DFT results

AsOF [Pna2$_1$], neutral fluorine vacancy (V$_\text{F}$), 24-atom supercell; GW (G0W0 from r²SCAN); theoretical gap between filled and empty levels 3.714 eV
Cs$_4$Au$_3$Ag [Pmm2], palladium-for-silver substitution (Pd$_\text{Ag}$), 1 out of 4; r²SCAN+rVV10; theoretical gap between filled and empty levels 0.000 eV
NaAlPO4F [C2/c], neutral Al-on-P antisite, 48-atom cell; DSH; theoretical gap between filled and empty levels 5.390 eV; net spin moment of the cell 2 μB; largest spin moment on one atom 0.821 μB
MgHgS$_2$ [I$\bar{4}$2d], neutral mercury vacancy (V$_\text{Hg}$), 40-atom supercell; DD-r²SCANH; theoretical gap between filled and empty levels 0.000 eV; net spin moment of the cell 2 μB; largest spin moment on one atom 0.301 μB
Ca$_2$PbI$_6$ [P$\bar{3}$1m], neutral hydrogen interstitial defect (H$_\text{i}$), 27-atom supercell; HSE06+D3(BJ); theoretical gap between filled and empty levels 1.968 eV; net spin moment of the cell 1 μB; largest spin moment on one atom 0.250 μB
Sn8GeSi7 [P-4], As substituting for Sn (site 2 of 4), 1 in 16; DFT-HSE06; theoretical gap between filled and empty levels 0.000 eV
wurtzite ZnO [P63mc], Te substituting for Zn, 12.5% Te; DFT-HSE06; theoretical gap between filled and empty levels 1.704 eV
GeTe [P4/m], Au substituting for Ge (5-fold site), 1 in 16; DFT-PBEsol; theoretical gap between filled and empty levels 0.000 eV